With DFT (LDA), we obtain for a freestanding sheet of molybdenum(IV) selenide a formation energy of -0.7 eV per atom.
Calculations on Pb6CdZnSe8 [P2/m] with MACE-MPA-0 (machine-learned potential) yield a formation energy of -0.5 eV per atom.
Calculations on SrCa<sub>2</sub>Cu<sub>3</sub>O<sub>6</sub> [No. 65] with DFT-r2SCAN (remark: doubtful: it includes the strain energy of another functional's geometry) yield a formation energy of -2.0 eV per atom.
Calculations on Ti<sub>2</sub>Co<sub>12</sub>P<sub>7</sub> [No. 174] with DFT-PBEsol yield a formation energy of -0.8 eV per atom.
Calculations on ordered NiGe<sub>0.25</sub>Si<sub>0.75</sub> [No. 146] with DFT-PBE (remark: doubtful: it includes the strain energy of another functional's geometry) yield a formation energy of -0.3 eV per atom.
With DFT (LDA), we obtain for zinc silicon nitride [No. 156] a formation energy of -0.8 eV per atom.
With PET-OMAD-S (machine-learned potential), we obtain for ordered Al<sub>0.5</sub>In<sub>0.5</sub>N [No. 156] a formation energy of -0.5 eV per atom.
Calculations on Ca<sub>2</sub>Mn<sub>6</sub>AsP<sub>4</sub> [No. 107] with DFT-PBE yield a formation energy of -0.6 eV per atom.
Calculations on Ir<sub>2</sub>CoAl<sub>3</sub> [No. 12] with DFT-PBEsol yield a formation energy of -0.8 eV per atom.
Calculations on ZrRuSiN [No. 160] with WC yield a formation energy of -0.6 eV per atom.
Calculations on BiAlO<sub>3</sub> [No. 8] with SCAN (remark: doubtful: it includes the strain energy of another functional's geometry) yield a formation energy of -2.2 eV per atom.
Calculations on ordered InAs<sub>0.5</sub>Sb<sub>0.5</sub> [No. 156] with PET-MAD-S 1.6 (machine-learned potential) yield a formation energy of -0.3 eV per atom.
With DFT-r2SCAN, we obtain for AuCrS2 [R-3m] (remark: doubtful: it includes the strain energy of another functional's geometry) a formation energy of -0.7 eV per atom.
With DFT-PBEsol, we obtain for In<sub>2</sub>GaSb<sub>3</sub> [No. 44] a formation energy of -0.1 eV per atom.
Calculations on carborundum [No. 156] with PET-OMat-S (machine-learned potential) yield a formation energy of -0.1 eV per atom. Measurements on SiC (cubic, beta, F-43m) find a formation enthalpy of -65.3 kJ/mol (298.15 K).
Calculations on TaWMoAs<sub>3</sub> [No. 156] with DFT-PBEsol yield a formation energy of -0.3 eV per atom.